DFT results

| formula | symmetry | method | remark | net magnetic moment μ [Bohr magnetons per atom] |
|---|---|---|---|---|
| tetragonal Cs3Cd2Tl10 | #107 | r²SCAN | - | 0.00 |
| orthorhombic LiI | #62 | PBE | - | 0.00 |
| cubic PbSiF6 | #225 | r²SCAN | - | 0.00 |
| hexagonal OsTa3S6 | #182 | r²SCAN | - | 0.00 |
| K2Y3Te4 | P-3m1 | r²SCAN+rVV10 | - | 0.00 |
| Ba2SrCl6 | P-6 | r²SCAN+rVV10 | - | 0.00 |
| triclinic Li3MnFe4O8 | #1 | r²SCAN | - | 0.25 |
| MoBr3 | R-3c | r²SCAN+rVV10 | - | 0.00 |
| orthorhombic Lu6Co2Ga | #71 | r²SCAN | the magnetic order is undecided | 0.00 |
| monoclinic BiCuF6 | #12 | r²SCAN | - | 0.00 |
| hexagonal YPt2Pb | #194 | r²SCAN | - | 0.00 |
| Ca2Be3O5 | P-421m | r²SCAN | - | 0.00 |
| triclinic Na4CuMn5O10 | #2 | r²SCAN+U | - | 0.00 |
| tetragonal LiSrCaFeN2 | #84 | r²SCAN | - | 0.00 |
| monoclinic MgB4O6(OH)2 | #3 | HSE06+D3 | - | 0.00 |
| BeSO4·4H2O | I-4c2 | r²SCAN+rVV10 | - | 0.00 |
| RhPb | P-62m | r²SCAN | - | 0.00 |
| LuYO2Cl2 | Pmmn | r²SCAN | - | 0.00 |
| hexagonal SrZnOSe | #186 | r²SCANh | - | 0.00 |
| monoclinic Rb3FeO3 | #12 | r²SCAN+rVV10 | - | 0.00 |
| rhombohedral (POCl3)(P4O9) | #160 | r²SCAN+D4 | - | 0.00 |
| orthorhombic Rb5TlO4 | #59 | r²SCAN | - | 0.00 |
| tetragonal PdGa2S4 | #87 | r²SCAN+rVV10 | - | 0.00 |
| tetragonal RbCuZnS2 | #119 | HSEsol | - | 0.00 |
| monoclinic LaBiOSe2 | #11 | r²SCAN+rVV10 | - | 0.00 |
| cubic Rb3BiCl6 | #225 | r²SCAN+rVV10 | - | 0.00 |
| orthorhombic Li2Mg2GeO5 | #36 | r²SCAN | - | 0.00 |
| SrSmIr | Cmcm | r²SCAN | 4f moments left out | 0.00 |
| tetragonal KH4F5 | #121 | PBE | - | 0.00 |
| monoclinic PaMnSi2 | #11 | r²SCAN | - | 0.00 |
| tetragonal KNi2Co2Se4 | #119 | r²SCAN+rVV10 | - | 0.00 |
| enargite-type Cu3PSe4 | - | r²SCAN+D3 | - | 0.00 |